Simulation summary

| crystal | case | theory | remark | free energy of adsorption with harmonic vibrational contributions at 200 °C and 10 Pa [eV] | free energy of adsorption with harmonic vibrational contributions at 300 °C and 10 Pa [eV] | free energy of adsorption with harmonic vibrational contributions at 400 °C and 10 Pa [eV] |
|---|---|---|---|---|---|---|
| CH3CCH(ads) on NiAl(100) with Al termination | - | RPBE//rev-vdW-DF2 | the same calculation in rev-vdW-DF2 missed its lab check on binding energies | -0.84 | -0.57 | -0.30 |
| SiCl3CH2CHCH2 surface species on NiSi(010) with Ni and Si in the outermost layer (axis lengths b < a < c) | - | r2SCAN+rVV10//rev-vdW-DF2 | the same calculation in rev-vdW-DF2 missed its lab check on binding energies | -0.97 | -0.65 | -0.34 |
| SiH3N(CH3)2 on (010)-oriented ScSi with a mixed Sc/Si terminating layer (crystal axes chosen so that c < a < b) | - | optB88-vdW//rev-vdW-DF2 | the same calculation in rev-vdW-DF2 missed its lab check on binding energies; some starts fell apart, so it may be short-lived | -0.33 | -0.03 | 0.26 |
| CHCCHCO(ads) on RuAl(110) with Al/Ru termination | - | rev-vdW-DF2 | this method missed its lab check on binding energies | -2.78 | -2.46 | -2.14 |
| Al(dmap)Cl2 adsorbed on Al-terminated Ni2Al3(10-11) | dmap: 1-dimethylamino-2-propoxide | optB88-vdW//rev-vdW-DF2 | the same calculation in rev-vdW-DF2 missed its lab check on binding energies | -0.78 | -0.50 | -0.22 |
| Al(acac)(CH3)2 adsorbed on Al/Cu-terminated θ-CuAl2(101) | acac: acetylacetonate | rev-vdW-DF2 | this method missed its lab check on binding energies | 0.40 | 0.72 | 1.04 |
| Si2H6 adsorbate on the Si termination of HfSi(210) (axis convention b < c < a) | - | rev-vdW-DF2 | this method missed its lab check on binding energies; an adsorbate has partly split | -0.71 | -0.44 | -0.16 |
| CH2CHCHCH2CHCHCHCH ring adsorbed on Rh(100) | - | RPBE//rev-vdW-DF2 | the same calculation in rev-vdW-DF2 missed its lab check on binding energies | -0.15 | 0.15 | 0.45 |
| TiCl3(ads) on Ti5Si3(0001) with Si/Ti termination | - | rev-vdW-DF2 | this method missed its lab check on binding energies; the program warned about an electronic state | -2.94 | -2.66 | -2.39 |
| Ru(dmbd)(CO)3 adsorbed on Ru(10-15) | dmbd: 2,3-dimethylbutadiene | rev-vdW-DF2 | this method missed its lab check on binding energies | -3.36 | -3.03 | -2.71 |
| NO adsorbed on η2-CuAl(001) terminated by Al and Cu (axes b < c < a) | - | r2SCAN+rVV10//rev-vdW-DF2 | the same calculation in rev-vdW-DF2 missed its lab check on binding energies | -1.35 | -1.10 | -0.84 |
| SiHI3–TiSi2(131) adsorption system (Strukturbericht C54 substrate, Si/Ti termination, Miller indices in the a < b < c setting) | - | RPBE//rev-vdW-DF2 | the same calculation in rev-vdW-DF2 missed its lab check on binding energies; some starts fell apart, so it may be short-lived | 0.04 | 0.30 | 0.56 |
| Al(C2H5)F2 adsorbed on Al-terminated D023-ZrAl3(110) | - | r2SCAN+rVV10//rev-vdW-DF2 | the same calculation in rev-vdW-DF2 missed its lab check on binding energies | -0.96 | -0.68 | -0.40 |